First-principles data

a free-standing (111) film of 5 cation layers cut from cubic (Fm-3m) HfO2, with 2 × (O replaced by NH) on each face per 44 Å² cell
functional: r²SCAN on r²SCAN+rVV10 geometries
remark: not checked against measurements; the film left that phase as it relaxed, and what it became depends on the search
surface excess energy per unit area, averaged over the top and bottom surfaces and referenced to the crystal and free NH3 and H2O at 0 K: 1.685 J m-2
energy with respect to the bulk monoclinic (P21/c) phase and isolated NH3 and H2O molecules at 0 K: 695.8 meV per cation